| crystal | case | theory | remark | E_seg at the most stable segregation site, relative to a substitutional site in bulk HfO2 (negative if bound) [eV] |
|---|---|---|---|---|
| Y substituting for Hf at the (-111) twin boundary in monoclinic HfO2 | charge -1, one solute atom per 1.32 nm² | DD-PBE0 | not checked against measurements; no finite-size charge correction; the two grains differ in potential | -0.68 |